formula, space group, theory, result, expt.
MgF6, I4/mmm, r2SCAN, density 2.27 g/cm^3; formation energy ΔEcp relative to the most competing phases 200 meV atom⁻¹; crystal binding energy relative to isolated atoms 2.47 eV/atom, -
zirconium selenite, #147, r2SCAN, density 3.96 g/cm^3; formation energy ΔEcp relative to the most competing phases 27 meV atom⁻¹; crystal binding energy relative to isolated atoms 4.85 eV/atom, Zr(SeO3)2 (phase not stated): density 4.3 g/cm³
NaNO, #12, vdW-DF-cx, density 2.45 g/cm^3; formation energy ΔEcp relative to the most competing phases 58 meV atom⁻¹, NaNO (phase not stated): density 2.47 g/cm³
GaSbCl6, #14, r2SCAN+rVV10, density 2.95 g/cm^3; formation energy ΔEcp relative to the most competing phases 5 meV atom⁻¹; crystal binding energy relative to isolated atoms 2.95 eV/atom, -